Calculated properties

[r²SCAN+rVV10] amorphous SiCN:H dielectric whose H atomic fraction is 39% (represented by Si36N22C28H54), reaction Si-N + H2 → Si-H + H-N of one molecule with one Si-N bond, at one 1.79 Å bond picked for a low transition state, with the attacked Si bonded to 1 N and 3 C, and the leaving N to 3 Si at angles of 106° and 115° to the bond, at the transition state (remark: the glass is a bond-switching model; other bonds change too; the highest of 2 saddles): Si···N separation of the attacked centre and the leaving atom = 1.96 Å, distance between the attacked Si and the attacking H of the molecule = 2.31 Å, distance d(H–H) between the molecule's attacking atom and the atom being transferred = 1.64 Å, N(leaving)–H(transferred) distance = 1.04 Å
[r²SCAN+rVV10] Si2N2O glass, reaction Si-N + HF → Si-F + H-N of one molecule with one Si-N bond, at one 1.63 Å bond picked for a low transition state, with the attacked Si bonded to 3 N and 1 O, and the leaving N to 2 Si at an angle of 126° to the bond, in the product (remark: a learned potential made the glass; the molecule splits at another bond first; the attacked bond doesn't fully break): Si···N separation of the attacked centre and the leaving atom = 1.72 Å, separation between the Si under attack and the incoming molecule's F = 1.76 Å, distance of the transferred hydrogen atom from the molecule's fluorine atom = 3.35 Å, N(leaving)–H(transferred) distance = 1.01 Å
[r²SCAN+rVV10] amorphous SiCN:H dielectric whose H atomic fraction is 21% (represented by Si46N32C26H28), reaction Si-N + H2O → Si-OH + H-N of one molecule with one Si-N bond, at one 1.79 Å bond picked for a low transition state and for a low product, with the attacked Si bonded to 1 H and 3 N, and the leaving N to 3 Si at angles of 89° and 120° to the bond, in the product (remark: the glass is a bond-switching model): Si···N separation of the attacked centre and the leaving atom = 3.55 Å, separation between the Si under attack and the incoming molecule's O = 1.66 Å, distance of the transferred hydrogen atom from the molecule's oxygen atom = 4.00 Å, N(leaving)–H(transferred) distance = 1.03 Å
[r²SCAN+rVV10] Si-rich a-SiN:H with 13 at.% H (Si52N56H16 model), reaction Si-N + H2O → Si-OH + H-N of one molecule with one Si-N bond, at one 1.78 Å bond picked for a low transition state, with the attacked Si bonded to 3 N and 1 Si, and the leaving N to 3 Si at angles of 103° and 113° to the bond, with the molecule beside it, before it reacts (remark: the glass is a bond-switching model): Si···N separation of the attacked centre and the leaving atom = 1.83 Å, separation between the Si under attack and the incoming molecule's O = 2.02 Å, distance of the transferred hydrogen atom from the molecule's oxygen atom = 0.99 Å, N(leaving)–H(transferred) distance = 2.47 Å
[r²SCAN+rVV10] amorphous Si3N4, reaction Si-N + H2S → Si-SH + H-N of one molecule with one Si-N bond, at one 1.74 Å bond picked as typical, with the attacked Si bonded to 4 N, and the leaving N to 3 Si at angles of 109° and 130° to the bond, in the product (remark: a learned potential made the glass; other bonds change too; the attacked bond doesn't fully break): Si···N separation of the attacked centre and the leaving atom = 1.90 Å, separation between the Si under attack and the incoming molecule's S = 2.34 Å, distance of the transferred hydrogen atom from the molecule's sulfur atom = 3.64 Å, N(leaving)–H(transferred) distance = 1.06 Å
[r²SCAN+rVV10] SiBCN (amorphous, 8 at% H, model formula Si28B24N54C8H10), reaction Si-N + NH3 → Si-NH2 + H-N of one molecule with one Si-N bond, at one 1.71 Å bond picked for a low transition state, with the attacked Si bonded to 2 N and 1 C, and the leaving N to 3 Si at angles of 112° and 114° to the bond, with the molecule beside it, before it reacts (remark: the glass is a bond-switching model): Si···N separation of the attacked centre and the leaving atom = 1.75 Å, separation between the Si under attack and the incoming molecule's N = 1.86 Å, distance of the transferred hydrogen atom from the molecule's nitrogen atom = 1.02 Å, N(leaving)–H(transferred) distance = 2.77 Å
[r²SCAN+rVV10] hydrogenated amorphous silicon nitride (SiN:H) with 20% H (modelled as Si44N62H26), reaction Si-N + H2 → Si-H + H-N of one molecule with one Si-N bond, at one 1.78 Å bond picked for a low product, with the attacked Si bonded to 4 N, and the leaving N to 3 Si at angles of 124° and 124° to the bond, with the molecule beside it, before it reacts (remark: the glass is a bond-switching model): Si···N separation of the attacked centre and the leaving atom = 1.78 Å, distance between the attacked Si and the attacking H of the molecule = 3.57 Å, distance d(H–H) between the molecule's attacking atom and the atom being transferred = 0.75 Å, N(leaving)–H(transferred) distance = 3.59 Å